According to r2SCAN meta-GGA, Ca2AgAuAs2 in Pmmn has a volume of 22 Å^3/atom.

At the DFT (HSE06) level, RhAg$_2$CO$_2$F$_6$ in P$\bar{1}$, No. 2 (start: HSE06) shows an E$_g$ (HSE06 starting point for G₀W₀) of 1.90 eV.

At the r²SCAN+rVV10 level, the gadolinium tin oxide Gd$_2$SnO$_5$ in C2/m, No. 12 shows a mass density of 7.49 g/cm3, an energy above the convex hull of competing phases of 32 meV/atom and a cohesive energy E$_c$ of 6.41 eV atom⁻¹.

According to r²SCAN+rVV10, the hafnium aluminum phosphide Hf$_6$AlP$_2$ in P4/ncc, No. 130 has an E$_{form}$ of -0.9 eV atom⁻¹.

According to r2SCAN meta-GGA, NaMoRe2O6 in P-1 (no spin) has a volume of 12 Å^3/atom.

According to r2SCAN meta-GGA, the rhenium iridium nitride Re$_3$IrN in P$\bar{6}$m2, No. 187 has a volume of 13 Å^3/atom.

At the r²SCAN+rVV10 level, Y2Co2Se5 in P42/nmc shows a mass density of 5.46 g/cm3, an energy above the convex hull of competing phases of 44 meV/atom and a cohesive energy E$_c$ of 4.88 eV atom⁻¹.

At the r2SCAN meta-GGA level, the (21$\bar{3}$1) surface of intermetallic YNi$_2$Al$_3$ in P6/mmm, No. 191 (spin-restricted) shows a specific surface energy of 1.8 J m-2.

According to HSE06 hybrid DFT, Na$_{21}$MgZr$_{12}$O$_{37}$N in Pm, No. 6 has a net spin moment of 0.0 μB per atom.

At the r²SCAN+rVV10 level, ZrCO$_4$ in C2, No. 5 shows a volume of 12 Å^3/atom.

According to r2SCAN meta-GGA, the platinum aluminum niobium oxide PtAlNbO$_6$ in P4$_2$nm, No. 102 has a mass density of 7.22 g/cm3, an energy above the convex hull of competing phases of 37 meV/atom and a cohesive energy E$_c$ of 5.87 eV atom⁻¹.

According to diffusion Monte Carlo on cohesion (with LDA's fixed nodes, against r²SCAN), ScSrIO$_6$ in P312, No. 149 has a DMC correction to E$_{coh}$ of -0.16 eV atom⁻¹.

According to r2SCAN meta-GGA, the magnesium cobalt germanide Mg$_3$Co$_4$Ge$_3$ in Cmcm, No. 63 has a calculated bandgap of 0.0 eV.

According to r2SCAN meta-GGA, AlBe$_2$O$_2$N in P6$_3$mc, No. 186 has a calculated E$_g$^dir of 5.23 eV.

At the r2SCAN meta-GGA level, the copper zinc oxide CuZnO$_2$ in C2/m, No. 12 shows a maximum atomic magnetic moment μ$_{max}$ of 0.62 μ_B, a spontaneous magnetization of 0.00 T and an energy of the lowest non-ferromagnetic order relative to the ferromagnetic state of -15 meV per magnetic atom.

According to r2SCAN meta-GGA, intermetallic Sc$_2$Sn in P$\bar{6}$2m, No. 189 has a mass density of 4.79 g/cm3, an energy above the convex hull of competing phases of 36 meV/atom, a cohesive energy E$_c$ of 4.41 eV atom⁻¹ and a DOS at the Fermi level of 0.41 per eV per atom.